{"compound": "the reaction Ni(acac)* → Ni* + acac* on Ni2Al3(10-11)", "system": "acac: acetylacetonate", "method": "non-spin-polarized r2SCAN+rVV10//rev-vdW-DF2", "remark": "the same calculation in rev-vdW-DF2 missed its lab check; these minima needn't be the lowest", "ΔE‡_fwd relative to the local minimum adjoining the TS on the reactant side [eV]": 0.341, "transition-state energy relative to the local minimum just after it on the reaction path [eV]": 0.035}
{"compound": "reaction SiI2CH3* → CH3* + SiI2* on tetragonal MoSi2(110)", "method": "non-spin-polarized r2SCAN+rVV10//rev-vdW-DF2", "remark": "the same calculation in rev-vdW-DF2 missed its lab check; these minima needn't be the lowest", "ΔE‡_fwd relative to the local minimum adjoining the TS on the reactant side [eV]": 2.108, "transition-state energy relative to the local minimum just after it on the reaction path [eV]": 1.271}